| crystal | case | method | remark | result |
|---|---|---|---|---|
| reaction SiH3CH3* → CH3* + SiH3* on Si-terminated tetragonal MoSi2(112) precovered with 9.7 CO per nm² | 1.24 nm² cell | rev-vdW-DF2 | this method missed its lab check on clean surfaces' barriers; the layer has a lower arrangement that the search missed; the barrier may be too high, as the path starts above the reactants' lowest state; the surface itself rearranges; counts from the reactant's rearranged layer; the top may be too high, as its layer is in a higher form than the reactant's; may include a further rebuilding of the surface; the clean surface was searched harder than the layer; only an estimate, as no saddle converged | TS energy shift, covered minus clean surface, gas-referenced 1.24 eV |
| fluorinated monoclinic HfO2(001), with 7.6 bridging F per nm², then modified (added HF: 0.9 per nm²) | recoil ejection of HfF3 from the surface, kick along the outward normal to the group HfF3 as a whole with ligands that it shared with its neighbours, which has 4 Hf-O and 2 F-Hf bonds to the surface and whose Hf lies 1.74 Å below the highest atom, 1.06 nm² cell at 0 K, one trajectory after a recoil of 11.89 eV, the departing fragment being the kicked atoms with any ligands that hung on them, less any that have broken away | r2SCAN molecular dynamics | may be off, as the trajectory didn't conserve energy well | Δz_frag at t = 218.21 fs 3.50 Å; Δz_frag at t = 300.71 fs 4.00 Å; Δz_frag at t = 419.23 fs 4.50 Å |